When ordered Ge0.5Sn0.5O2 (space group Cmmm) is calculated with PBEsol, the formation energy is -1.5 eV/atom.

We ran MS2 on Ag2SbPS6 (space group Cm) (remark: doubtful: it includes the strain energy of another functional's geometry) and found that its formation energy is -0.1 eV/atom.

When ordered Al0.25In0.75N (space group Pm-3m) is calculated with PET-MAD-S 1.6 (machine-learned potential), the formation energy is -0.2 eV/atom.

When Pb5SeTe4 (space group C2/m) is calculated with PBE, the formation energy is -0.4 eV/atom.

When ordered Cd0.5Hg0.25Zn0.25S0.5Se0.5 (space group Aem2) is calculated with PET-OMAD-S (machine-learned potential), the formation energy is -0.5 eV/atom.

When FeW3 (space group Fm-3m) is calculated with MACE-MPA-0 (machine-learned potential), the formation energy is 0.2 eV/atom.

We ran PET-OMat-S (machine-learned potential) on ordered In0.5Al0.375Ga0.125P0.5As0.5 (space group P1) and found that its formation energy is -0.4 eV/atom.

When ordered MgSi0.5Ge0.5O3 (space group Cm) is calculated with PBE, the formation energy is -2.3 eV/atom.

We ran PBE on ordered SrHf0.25Zr0.25Ti0.5O3 (space group Pmm2) (remark: doubtful: it includes the strain energy of another functional's geometry) and found that its formation energy is -3.4 eV/atom.

When a 2D sheet of YZrCl2 (space group R3m) (1-layer-thick film) is calculated with PBE+D3(BJ), the formation energy is -1.4 eV/atom.

When In2GaP2As (space group Cm) is calculated with r²SCAN+D3(BJ) (remark: doubtful: it includes the strain energy of another functional's geometry), the formation energy is -0.4 eV/atom.

When Ga4CO4 (space group Cmc21) is calculated with r²SCAN (remark: doubtful: it includes the strain energy of another functional's geometry), the formation energy is -1.5 eV/atom.

When CdZrO3 (space group R32) is calculated with r²SCAN (remark: doubtful: it includes the strain energy of another functional's geometry), the formation energy is -2.7 eV/atom.

When ordered CsSnCl1.5Br1.5 (space group Amm2) is calculated with PET-MAD-S 1.6 (machine-learned potential), the formation energy is -1.6 eV/atom.

We ran MACE-MPA-0 (machine-learned potential) on TaNbW3 (space group I4mm) and found that its formation energy is -0.1 eV/atom.

When ordered WTaS1.5Te2Se0.5 (space group P3m1) is calculated with rVV10, the formation energy is -0.4 eV/atom.